C3Si (P-4m2, #115), (001) biaxial strain, ε = -1% by RPBE -> volume 8.1 Å³/atom
ordered Ba0.25Sr0.75SiN2 (Cm, #8) by DFT-PBEsol -> mean electron mass 0.42 m_e
Ge2SSe, sheet, +1% biaxial strain in its plane by DFT-PBEsol -> mean distance to the nearest neighbour 2.440 Å, height between the outermost atoms 2.485 Å, shortest distance from Se to its first shell of neighbours 2.513 Å, longest distance from Se to its first shell of neighbours 2.648 Å
Li2AgF6 (P-42_1m, #113) by DFT-PBEsol -> density of states within about 0.4 eV of the Fermi level 0.562 states/eV per atom, energy relative to the P42/mnm order 121.9 meV/atom
silver metaphosphate (R3m, #160) by DFT-PBE -> calculated band gap 1.49 eV
HfSn2GeO8 (Cm, #8) by DFT-PBE -> density 6.376 g/cm³, mean distance to the nearest neighbour 1.996 Å, lattice constant a 10.97 Å, lattice constant b 3.974 Å, lattice constant c 7.876 Å, β of the conventional cell 110.8 °
MnCoNi2 (Pmm2, #25) by DFT-PBEsol -> energy of formation -0.02 eV/atom
ScCu2InO4 (C2/m), +0.75% uniaxial strain along [001] by DFT (r2SCAN) (remark: doubtful) -> hole mass (harmonic mean over directions) 3.577 m_e
AuCu2Sn3 (P-3m1, #164) by PET-OMat-S (machine-learned potential) -> elastic constant C44 30.93 GPa, Poisson's ratio (Hill average) 0.349, longitudinal speed of sound in a polycrystal 3.464 km/s, transverse speed of sound in a polycrystal 1.669 km/s, elastic Debye temperature 203.1 K
HgTe2I (Pmma, #51) by DFT (r2SCAN) (remark: doubtful: it includes the strain energy of another functional's geometry) -> energy of formation -0.12 eV/atom
ZrSiC2 (P3m1, #156) by PET-OMat-S (machine-learned potential) -> lowest optical phonon at the zone centre (negative if imaginary) 30.68 cm⁻¹
Tl2TaNbS5O (Pmmm), at 2 GPa by SCAN (remark: doubtful) -> density of states at the Fermi level 0.173 states/eV per atom
molybdenum monocarbide (P6_3/mmc, #194) by DFT-PBE -> density of states within about 0.2 eV of the Fermi level 0.390 states/eV per atom, mean Fermi velocity 3.686 10⁵ m/s
InGa5P3As3 (Cm, #8), (001) biaxial strain, ε = -1.5% by DFT-PBEsol -> longest distance from P to its first shell of neighbours 2.510 Å, strain normal to the (001) plane 1.120 %
Sc2GeSiO7 (C2/m, #12), ordered C2/m structure with 100% unlike-atom pairs by rigid-ion Morse (force field) -> bulk modulus 165 GPa
Sr2Mn2Zn5F18 (P-1, #2) by PBE+U -> net moment 0.37 μB/atom
NbVO5 (Cm), -1.6% biaxial strain in the (001) plane by DFT-PBEsol -> static permittivity 23.4
ordered AlP0.5As0.5 (R3m, #160) by PET-OMat-S (machine-learned potential) (remark: without LO-TO splitting) -> top optical phonon 434 cm-1
W4SSe7 (P3m1) by GFN1-xTB (tight binding) -> hole mass (harmonic mean over directions) 0.884 m_e
KCaI3 (P4/mbm) by DFT-PBE (remark: without LO-TO splitting) -> top optical phonon 170 cm-1
Mg3Si (P6_3/m, #176) by DFT-PBEsol -> energy of formation -0.01 eV/atom
CdSn3O4, ultrathin sheet by HSE06@PBE (remark: doubtful) -> electron affinity 3.53 eV
ordered W0.5Mo0.5S2, ultrathin sheet, ε_biax = +1.5% in plane by DFT-PBE -> ionization energy 5.67 eV
W2MoSe9 (Cmmm, #65) by PET-MAD-S 1.6 (machine-learned potential) -> volume 31.5 Å³/atom